crystal  symmetry  case  method  remark  result  expt.
Al2CaS2Se2  #66  -  DFT-HSE06  -  calculated widest band gap in the vicinity of the Fermi level 4.326 eV; calculated E_LUMO − E_HOMO 4.326 eV  -
Br2O6Sr  #9  N dopant on an O site (site 6 of 6), 1 in 24  WC  -  calculated widest band gap in the vicinity of the Fermi level 2.466 eV; calculated E_LUMO − E_HOMO 0.854 eV  -
ordered AlAs0.375Sb0.625  #6  -  DFT (LDA)  -  calculated widest band gap in the vicinity of the Fermi level 0.812 eV; calculated E_LUMO − E_HOMO 0.812 eV  -
CuGe2P3  #9  -  DFT-HSE06  -  calculated widest band gap in the vicinity of the Fermi level 0.643 eV; calculated E_LUMO − E_HOMO 0.643 eV  CuGe2P3 (phase not stated): band gap = 0.9 eV (298 K)
BGa3P4  #38  -  WC  -  calculated widest band gap in the vicinity of the Fermi level 0.843 eV; calculated E_LUMO − E_HOMO 0.843 eV  -
Ga3InN8Sc4  #156  neutral N monovacancy (site 3 of 8), 48-atom cell  DFT-PBEsol  doubtful: the moment doesn't fit the electron count, so bands are partly filled on this k-mesh  calculated widest band gap in the vicinity of the Fermi level 0.788 eV; calculated E_LUMO − E_HOMO 0.000 eV  -
Mo3S2Se6W  #6  -  optB88-vdW  -  calculated widest band gap in the vicinity of the Fermi level 0.886 eV; calculated E_LUMO − E_HOMO 0.886 eV  -
monoclinic CaGe2O5  -  -  AM05  -  calculated widest band gap in the vicinity of the Fermi level 2.843 eV; calculated E_LUMO − E_HOMO 2.843 eV  -
Hf2ZrTiO8  C2/m  -  evGW0@r2SCAN  -  calculated widest band gap in the vicinity of the Fermi level 4.538 eV; calculated E_LUMO − E_HOMO 4.538 eV  -
ordered Ga0.875Al0.125As  #42  Sn dopant on a Ga site (site 1 of 3), 1 in 21  DFT-HSE06  -  calculated widest band gap in the vicinity of the Fermi level 1.295 eV; calculated E_LUMO − E_HOMO 0.000 eV  -
InO3Sc  #146  neutral O monovacancy (site 2 of 2), 40-atom cell  DD-r2SCANH  -  calculated widest band gap in the vicinity of the Fermi level 4.323 eV; calculated E_LUMO − E_HOMO 4.323 eV  -
zinc-blende CdS  F-43m  Ge substituting for Cd, 1 in 16  WC  -  calculated widest band gap in the vicinity of the Fermi level 0.769 eV; calculated E_LUMO − E_HOMO 0.769 eV  undoped CdS (sphalerite, F-43m): band gap = 2.4 eV
Al6As6GaSb  #160  neutral Ga antisite on the As site (site 6 of 6), 42-atom cell  DFT-HSE06  doubtful: the moment doesn't fit the electron count, so bands are partly filled on this k-mesh  calculated widest band gap in the vicinity of the Fermi level 0.312 eV; calculated E_LUMO − E_HOMO 0.000 eV; total spin magnetic moment of the cell 1 μ_B; maximum local spin moment 0.105 μ_B  -
Pb5S2SeTe2  C2  Br substituting for S (site 1 of 2), 1 in 6  DFT-HSE06  -  calculated widest band gap in the vicinity of the Fermi level 0.754 eV; calculated E_LUMO − E_HOMO 0.000 eV  -
At2Cl2Cs2Pb  #139  -  DFT-PBEsol  -  calculated widest band gap in the vicinity of the Fermi level 2.176 eV; calculated E_LUMO − E_HOMO 2.176 eV  -
AsGa3PSb  #115  Bi dopant on an As site, 1 in 4  HSE03  -  calculated widest band gap in the vicinity of the Fermi level 0.674 eV; calculated E_LUMO − E_HOMO 0.674 eV  -
HgSeTe5Zn5  #8  neutral Se interstitial, 36-atom cell  rMS-RPBEl  -  calculated widest band gap in the vicinity of the Fermi level 0.973 eV; calculated E_LUMO − E_HOMO 0.973 eV  -
Hf2N2O3Ti  #38  -  PBE0  -  calculated widest band gap in the vicinity of the Fermi level 3.984 eV; calculated E_LUMO − E_HOMO 3.984 eV  -
F6SnSr  #148  -  DFT (LDA)  -  calculated widest band gap in the vicinity of the Fermi level 5.424 eV; calculated E_LUMO − E_HOMO 5.424 eV  -
ordered Sn0.125Ge0.125Si0.75  #25  C dopant on a Ge site, 1 in 4  DFT-HSE06  -  calculated widest band gap in the vicinity of the Fermi level 0.571 eV; calculated E_LUMO − E_HOMO 0.571 eV  -
Al2As7GaIn4  #1  neutral Al monovacancy (site 1 of 2), 28-atom cell  DFT-HSE06  -  calculated widest band gap in the vicinity of the Fermi level 0.700 eV; calculated E_LUMO − E_HOMO 0.000 eV  -
Ag2SrTe2  #164  -  PBEsol+D3(BJ)  -  calculated widest band gap in the vicinity of the Fermi level 0.820 eV; calculated E_LUMO − E_HOMO 0.820 eV  -
Pb7S3Se4  #8  -  GW (G₀W₀@r2SCAN)  -  calculated widest band gap in the vicinity of the Fermi level 0.718 eV; calculated E_LUMO − E_HOMO 0.718 eV  -
rock-salt MgSe  -  Ir dopant on a Mg site, 1 in 16  DFT-HSE06  -  calculated widest band gap in the vicinity of the Fermi level 1.793 eV; calculated E_LUMO − E_HOMO 0.000 eV; total spin magnetic moment of the cell 1 μ_B; maximum local spin moment 0.636 μ_B  undoped MgSe (zinc blende, F-43m): band gap = 4.05 eV (300 K)